Simulation summary

When an As dopant on a P site in Ti4P3 (space group I-43d) (site fraction 1/12) is calculated with PET-OMat-S (machine-learned potential), the substitution energy E_sub is 0.70 eV. When a Zr dopant on a Ta site (3-fold site) in Ta2NbMoC3 (space group R3m) (site fraction 1/8) is calculated with GGA-PBEsol, the substitution energy E_sub is -0.24 eV. When a Sc dopant on a Ti site in orthorhombic calcium titanium oxide (space group Pnma) (site fraction 1/8) is calculated with GGA-PBEsol (remark: doubtful), the total spin magnetic moment of the cell is 0.181 μ_B and the maximum local spin moment is 0.011 μ_B. When ReSTe (space group P-1) is calculated with rVV10, the calculated direct band gap is 0.730 eV. We ran HSE06 on a sheet of CoBr2 (space group P-3m1) (2 layers) and found that its maximum local spin moment is 2.651 μ_B. We ran HSE06 on K2B2ZrO6 (space group R-3m) and found that its calculated widest band gap in the vicinity of the Fermi level is 5.319 eV and its calculated energy separation between the highest filled and lowest empty states is 5.319 eV. When the (100) facet of ordered AlP0.5As0.5 (space group Pca21) (6.8 Å thick film) is calculated with GGA-PBEsol, the calculated direct band gap is 1.929 eV. When FePd4Co2Pt2 (space group C2/m) is calculated with EAM (force field), the G_Hill is 66.24 GPa, the Hill-averaged Young's modulus is 180.3 GPa, the Γ-point frequency of the computational cell's topmost phonon branch is 240.6 1/cm, the alloy formation enthalpy from the C2/m parent compounds FePd4Pt4 and FePd4Co4 is -21.68 meV atom⁻¹, the polycrystalline Poisson's ratio ν (Hill average) is 0.361 and the isotropic aggregate VP is 4.775 km/s. We ran r²SCAN on an Au dopant on a Te site in β-tellurium trioxide (doped with 25% gold) and found that its a is 4.926 angstrom, its lattice parameter c is 13.09 angstrom, its ⟨d⟩ from the doped site to its 6 NNs is 1.977 angstrom and its change in average atomic volume is -0.709 %. When Au3Cu (space group Pmmn) is calculated with GGA-PBEsol, the average DOS within approximately ±0.4 eV of the Fermi level is 0.296 states/eV per atom. When Li substituting for Au in LaAuCuGa2 (space group Cmme) (1 in 6) is calculated with HISS, the average DOS within approximately ±0.4 eV of the Fermi level is 0.434 states/eV per atom. We ran MACE-MPA-0 (machine-learned potential) on a Zn dopant on an Al site in chalcopyrite lithium aluminum telluride (site fraction 1/10) and found that its substitution energy E_sub is 0.60 eV. When a Ta dopant on a Nb site in Ba4Nb2O9 (space group P63/m) (site fraction 1/4) is calculated with HSE06, the calculated widest band gap in the vicinity of the Fermi level is 5.222 eV and the calculated energy separation between the highest filled and lowest empty states is 5.222 eV. When Ta6SnAu (space group Pm-3) is calculated with HSE06, the average DOS within approximately ±0.4 eV of the Fermi level is 1.010 states/eV per atom and the alloy formation enthalpy from the Pm-3n parent compounds Ta3Sn and Ta3Au is 43.91 meV atom⁻¹. We ran r²SCAN on the (110) facet of Ga2AlN3 (space group C2221) (12.7 Å thick film) and found that its ionization potential (IP) is 5.90 eV. When neutral Cu in an interstitial position in ordered Sn0.125Ge0.875Se0.875Te0.125 (space group Pm) (32-atom host supercell, chemical potentials taken from the elemental phases) is calculated with HSE06 (remark: doubtful: it includes the strain energy of another functional's geometry), the ΔEf is 0.94 eV. We ran GGA-PBEsol on the (110) surface of Rb2PdCl3I (space group Amm2) (8.2 Å film) and found that its ionization potential (IP) is 5.18 eV. We ran BEEF-vdW on a Ta dopant on a Zr site in CaZrCu2 (space group P4/mmm) (site fraction 1/8) and found that its average DOS within approximately ±0.4 eV of the Fermi level is 0.814 states/eV per atom. We ran HSE06 on the (11-20) facet of BaIrPtO6 (space group P312) (7.9 Å thick film) and found that its ionization potential (IP) is 6.52 eV. We ran r²SCAN on a P dopant on an O site (4-fold site) in K2Al2O3F2 (space group C2/m) (site fraction 1/12) and found that its total spin magnetic moment of the cell is 1 μ_B and its maximum local spin moment is 0.444 μ_B. When Zn substituting for Cu in TiCoCuAl (space group F-43m) (1 in 8) is calculated with HSE06, the substitution energy E_sub is 0.12 eV. We ran SevenNet-0 (machine-learned potential) on a neutral Pt-on-Nb antisite in HfNbPtS6 (space group P3m1) (36-atom host supercell, chemical potentials taken from the elemental phases) (remark: doubtful: it includes the strain energy of another functional's geometry) and found that its ΔEf is 2.03 eV. When Y8Al (space group I4/mmm) is calculated with PET-OMAD-S (machine-learned potential), the softest optical mode frequency at q = 0 (negative if unstable) is 68.62 1/cm. When a neutral Br vacancy (site 2 of 2) in WTlOBr4 (space group C2/m) (28-atom cell) is calculated with HSE03+SOC, the average DOS within approximately ±0.4 eV of the Fermi level is 0.418 states/eV per atom.